DFT results

Formula & Symmetry & System & Method & E$_f$ [eV] \\
\hline
Rh$_2$PdZn$_3$ & P4/mmm & neutral Zn-site vacancy (V$_{Zn}$) (8-fold site), 24-atom cell, chemical potentials of the pure elements & PBEsol & 3.06 \\